Simulation summary

Within DFT (PBE), the (11-20) facet of ordered Hf0.75Zr0.25N in R-3m (4.8 Å thick film) is found to have a mean nearest-neighbour (NN) spacing of 2.197 Å, a film thickness (nucleus to nucleus) of 3.095 Å and a minimum distance between any two atoms of 2.162 Å.
Within r2SCAN+rVV10, a freestanding sheet of Ge2Sb2Se5 in P-3m1 (number of layers: 1) is found to have a mean nearest-neighbour (NN) spacing of 2.787 Å, a distance between the outermost atomic planes of 13.34 Å and a unit cell dimension a of 3.989 Å.